Calculated properties

Calculations on La(C<sub>2</sub>H<sub>4</sub>NO<sub>2</sub>)(H<sub>2</sub>O)<sub>8</sub>²⁺ (aq) (tricapped trigonal prismatic, singlet, ligand bound by 1 carboxyl O; ligand, in any protonation state: glycinate) with B3LYP-D4/C-PCM with 12 explicit outer waters yield a mean bond length from La to the ligand's carboxyl O of 2.526 Å, a mean bond length from La to water of 2.694 Å, a number of hydrogen bonds donated to the outer waters of 14 and a number of hydrogen bonds accepted from the outer waters of 6.